Computed values

formula, symmetry, method, remark, E_f [eV atom⁻¹]
Co2PtNiAl2, P4mm, PBEsol, -, -0.4
Hf6Nb2VIn3, Cmmm, optPBE-vdW, -, -0.1
TaWGe2Si2, C2/m, HSE06, -, -0.2
Co2Ni2GaHg3, Fmmm, r²SCAN+rVV10, doubtful: it includes the strain energy of another functional's geometry, 0.2
ZrHf3C4, Pmmm, r2SCAN, -, -1.1
CsSnGaF6, P1, r2SCAN, -, -2.8
La2ScSn2, Immm, HSE06, -, -0.8
Ti2ZnSn, I4/mmm, HSE06, -, -0.3
CdGaBiSe, R3m, LDA, -, -0.3
Ca3STe2, I4/mmm, SCAN, doubtful: it includes the strain energy of another functional's geometry, -2.0
CdZrIrNi, F-43m, r²SCAN-L, -, -0.4
RbMgP, P4/nmm, PBEsol, -, -0.6